DFT results

When a vacuum-separated HfO2 (010) slab containing 4 cation planes and constructed from the non-centrosymmetric orthorhombic structure (space group Pca2_1) (polar axis along c, clean surfaces) is calculated with one-shot HSE06 on r²SCAN+rVV10 orbitals and geometries (remark: not checked against measurements; it may have no barrier to the lower form; only metastable), the surface energy σ (mean of both faces) is 1.92 J m⁻² and the E − E(bulk monoclinic P21/c) is 859.4 meV per cation. We ran one-shot HSE06 on r²SCAN+rVV10 orbitals and geometries on a substrate-free ZrO2 film 8 cation layers thick, cut parallel to the (-101) plane of the monoclinic P21/c crystal (with 3 adsorbed H2O per face in a 35 Å² surface unit cell) (remark: the same calculation in r2SCAN+rVV10 missed its lab check) and found that its surface energy σ (mean of both faces, relative to the crystal and free H2O at 0 K) is -0.21 J m⁻² and its integral adsorption energy per H2O, starting from the uncovered film (negative for exothermic uptake) is -1.161 eV. We ran PBEsol on r²SCAN+rVV10 geometries on a substrate-free Hf0.5Zr0.5O2 film 2 cation layers thick, cut parallel to the (010) plane of the monoclinic P21/c crystal (alternating Hf and Zr planes, bare surfaces) (remark: not checked against measurements; it may have no barrier to the lower form; only metastable) and found that its surface energy σ (mean of both faces) is 2.07 J m⁻², its E − E(bulk monoclinic P21/c) is 1716.7 meV per cation and its abs. face-to-face vacuum-level offset is 0.26 eV.